| crystal | space group | functional | ΔH_f [eV atom⁻¹] | experiment |
|---|---|---|---|---|
| WMnCo₂ | Fm3̄m, No. 225 | r²SCAN | -0.07 | - |
| Ru₆ZnP₄ | P6̄m2, No. 187 | r²SCAN | -0.48 | - |
| C₁₅H₁₂N₂O₄S | P1̄, No. 2 | r2SCAN+rVV10 | -0.12 | - |
| CuS2O7 | P-1 | r2SCAN+U | -1.32 | - |
| C9H11N3O4 | P21 | r2SCAN+rVV10 | -0.40 | - |
| FrRa₂Zn₂F₉ | R3m, No. 160 | r²SCAN | -3.29 | - |
| Y₂(SeO₃)₃ | P1̄, No. 2 | r²SCAN | -2.04 | Y2(SeO3)3 (phase not stated): formation enthalpy = -2828 kJ/mol (298.15 K, calorimetry) |
| Li6NI3 | I4/m | r²SCAN | -1.02 | - |
| AgCdMnCl₆ | P3̄1c, No. 163 | r2SCAN+U | -1.15 | - |
| LaPdGa₂Al | I4̄m2, No. 119 | r²SCAN | -0.77 | - |
| Mg₆CuGa₂ | P6̄2m, No. 189 | r²SCAN | -0.12 | - |
| CuIn₂GeO₆ | P1, No. 1 | r2SCAN+U | -1.65 | - |
| MgRh₂Ga₂ | P4/mbm, No. 127 | r²SCAN | -0.65 | - |
| TlPt(PO4)2 | R-3 | r²SCAN | -1.61 | - |
| BaCeMnN₄ | P2₁/m, No. 11 | r²SCAN | -0.95 | - |
| ZnSO4 | Pmn21 | r²SCAN | -1.54 | ZnSO4 (orthorhombic, Pnma): formation enthalpy = -980 kJ/mol |